Q: What does r2SCAN meta-GGA give for Na5PaS5 (No. 12)?
A: The highest phonon frequency is 366 cm-1, the highest longitudinal phonon frequency at gamma is 356 cm-1, the mean phonon frequency is 176 cm-1, the Debye temperature of the mean phonon frequency is 338 K, the widest phonon gap is 0 cm-1 and the zero point energy is 32.8 meV/atom.

Q: What does HSE06 with spin–orbit coupling give for electrons in the conduction band of Zn3BeSe4 (No. 121)?
A: The Seebeck coefficient at 300 K (doping 1e+18 per cm³) is -263 μV/K, the Seebeck coefficient at 300 K (doping 1e+19 per cm³) is -99 μV/K and the Seebeck coefficient at 300 K (doping 1e+20 per cm³) is -26 μV/K.

Task: estimate the r²SCAN+rVV10 result for Bi3GaS6 (No. 36).
Answer: rms displacement along one axis at 298 K (Bi) 0.129 Å, rms displacement along one axis at 298 K (Ga) 0.105 Å and rms displacement along one axis at 298 K (S) 0.106 Å

Q: What does HSE06 hybrid DFT give for CsAu3S2 (No. 164)?
A: The electronic permittivity is 5.19, the refractive index is 2.28, the birefringence is 0.360, the reflectance below the gap is 0.152 and the electronic polarisability is 23.2 Å³ per formula unit.

Task: estimate the r2SCAN meta-GGA result for lithium copper pyrophosphate (Li2CuP2O7) (No. 15).
Answer: rms displacement along one axis at 0 K (Li) 0.082 Å, rms displacement along one axis at 0 K (Cu) 0.045 Å, rms displacement along one axis at 0 K (P) 0.042 Å and rms displacement along one axis at 0 K (O) 0.061 Å

Q: What does r2SCAN meta-GGA give for CaSiAs2 (No. 122)?
A: The refractive indices for light polarised (across c) is 3.118 and the refractive indices for light polarised (along c) is 2.987.

Q: What does r²SCAN+rVV10 give for InPSe3S (No. 1) (evaluated at temperature T = 600 K)?
A: The lattice thermal conductivity within one 100 nm grain (a) is 0.78 W/(m K), the lattice thermal conductivity within one 100 nm grain (b) is 0.77 W/(m K) and the lattice thermal conductivity within one 100 nm grain (c) is 0.87 W/(m K).

Q: What does r²SCAN+rVV10 give for MnV2Se4S2 (No. 160) (evaluated at temperature T = 600 K)?
A: The frequency below which heat is carried in 100 nm grains (50%) is 86 cm-1 and the frequency below which heat is carried in 100 nm grains (90%) is 150 cm-1.

Q: What does HSE06 with spin–orbit coupling give for stannite Ag2CdSnSe4?
A: The undoped carriers of each sign (600 K) is 1.9e+16 per cm³ and the undoped carriers of each sign (900 K) is 3.6e+17 per cm³.

Q: What does r2SCAN meta-GGA give for Ba2Zn2O2TeSe (No. 156)?
A: The highest phonon frequency is 586 cm-1, the highest longitudinal phonon frequency at gamma is 586 cm-1, the mean phonon frequency is 178 cm-1, the Debye temperature of the mean phonon frequency is 341 K, the widest phonon gap is 141 cm-1 and the zero point energy is 33.1 meV/atom.

Q: What does r2SCAN meta-GGA give for BiScIrO6 (P-31c) (at 600 K)?
A: The lattice thermal conductivity (a) is 1.4 W/(m K), the lattice thermal conductivity (b) is 1.4 W/(m K) and the lattice thermal conductivity (c) is 1.3 W/(m K).

Q: What does r²SCAN with spin–orbit coupling give for electrons in the conduction band of C5A3 (pentacalcium trialuminate)?
A: The Seebeck coefficient at 900 K (doping 1e+18 per cm³) is -535 μV/K, the Seebeck coefficient at 900 K (doping 1e+19 per cm³) is -338 μV/K and the Seebeck coefficient at 900 K (doping 1e+20 per cm³) is -157 μV/K.

Task: estimate the r²SCAN+rVV10 and r²SCAN result for Sr2MgAsP (No. 36).
Answer: strongest Raman line 109 cm-1, strongest Raman line percent of area 23, strongest Raman line efficiency 330 ×10⁻⁹ per cm per sr, total Raman efficiency 1400 ×10⁻⁹ per cm per sr and mean electronic permittivity 7.16

Task: estimate the HSE06 with spin–orbit coupling result for electrons in the conduction band of Lu(SeO3)F (No. 11).
Answer: Seebeck coefficient at 300 K (doping 1e+18 per cm³) -566 μV/K, Seebeck coefficient at 300 K (doping 1e+19 per cm³) -369 μV/K, Seebeck coefficient at 300 K (doping 1e+20 per cm³) -182 μV/K and Seebeck coefficient at 300 K (doping 1e+21 per cm³) -54 μV/K

Q: What does r2SCAN meta-GGA give for tritin tetroxide (Sn3O4) (No. 135) (evaluated at temperature T = 600 K)?
A: The lattice thermal conductivity within one 100 nm grain (a) is 1.8 W/(m K), the lattice thermal conductivity within one 100 nm grain (b) is 1.8 W/(m K) and the lattice thermal conductivity within one 100 nm grain (c) is 3.5 W/(m K).

Q: What does r²SCAN+rVV10 give for AgIn3Se5 (No. 1)?
A: The volume is 27.9 Å³ per atom.